[r²SCAN] W2C (space group P-31m), O interstitial migration, O surrounded by 4 W and 3 C at the rate-determining saddle point for three-dimensional diffusion: shortest oxygen-tungsten distance = 1.98 Å, shortest oxygen-carbon distance = 2.29 Å, shortest distance from O to any W site of the undistorted host lattice = 1.70 Å, O hop length = 1.68 Å